Simulation summary

| formula | space group | case | method | remark | result |
|---|---|---|---|---|---|
| L11 NiCu | - | - | AM05 | doubtful | near-Fermi-level density of states (DOS, window half-width ≈ 0.2 eV) 0.914 states/eV per atom; spin polarization P close to the Fermi level -25.51 % |
| Ba2TiPbO6 | P4/mmm | - | PBE | - | near-Fermi-level density of states (DOS, window half-width ≈ 0.2 eV) 0.031 states/eV per atom |
| Li3Ag3PAs | P3m1 | - | r²SCAN+rVV10 | - | near-Fermi-level density of states (DOS, window half-width ≈ 0.2 eV) 0.027 states/eV per atom |
| WMo | Cmmm | under uniaxial strain of +0.8% in the [001] direction | LDA (VWN) | - | near-Fermi-level density of states (DOS, window half-width ≈ 0.2 eV) 0.565 states/eV per atom; mean carrier speed at the Fermi energy 7.615 10⁵ m/s |
| TaWS2Se2 | P-6m2 | under uniaxial strain of -0.8% in the [11-20] direction | PBE+D3(BJ) | - | near-Fermi-level density of states (DOS, window half-width ≈ 0.2 eV) 0.451 states/eV per atom |
| TaTiRu2Rh2Co2 | Pmmm | (001) biaxial strain, ε = +1.2% | optB88-vdW | - | near-Fermi-level density of states (DOS, window half-width ≈ 0.2 eV) 1.007 states/eV per atom |
| tantalum phosphide (TaP) | P-6m2 | - | PBEsol | - | near-Fermi-level density of states (DOS, window half-width ≈ 0.2 eV) 0.145 states/eV per atom |
| Au5Sn | R32 | under uniaxial strain of +1% in the [11-20] direction | RPBE | - | near-Fermi-level density of states (DOS, window half-width ≈ 0.2 eV) 0.281 states/eV per atom |
| Ga2PSb | P3m1 | - | WC | - | near-Fermi-level density of states (DOS, window half-width ≈ 0.2 eV) 0.054 states/eV per atom |
| TiAgCu2 | Fm-3m | - | AM05 | - | near-Fermi-level density of states (DOS, window half-width ≈ 0.2 eV) 0.793 states/eV per atom; mean carrier speed at the Fermi energy 3.261 10⁵ m/s |
| Cu2CdGeO4 | P-3m1 | - | r2SCAN | - | near-Fermi-level density of states (DOS, window half-width ≈ 0.2 eV) 0.409 states/eV per atom; spin polarization P close to the Fermi level -60.98 %; highest spin magnetic moment among all atomic sites 0.213 μ_B |
| WAlN2 | P6_3/mmc | - | optB88-vdW | - | near-Fermi-level density of states (DOS, window half-width ≈ 0.2 eV) 0.311 states/eV per atom |